DFT results

At the r2SCAN level, TiW2Si6 (C222, #21) shows a volume of 13.5 Å³ per atom.

According to r2SCAN, Ca3Pd2Ga2 (Pbcm, #57) has a volume of 22.6 Å³ per atom.

At the r2SCAN level, MnCo2Ni8 (C2/m, #12) shows a volume of 10.8 Å³ per atom.

According to r2SCAN0, Ba3In4O9 (R32, #155) has a volume of 15.1 Å³ per atom.

At the r2SCAN level, Sr3ZnAl4 (P63mc, #186) shows a volume of 26.1 Å³ per atom.

At the PBEsol level, Sc3SbSe2 (C2/c, #15) shows a volume of 21.2 Å³ per atom.

According to r2SCAN+rVV10, zinc-blende beryllium selenide (F-43m, #216) has a volume of 17.1 Å³ per atom.

According to r2SCAN+U, Cr3(P2O7)2 (P-1, #2) has a volume of 11.3 Å³ per atom.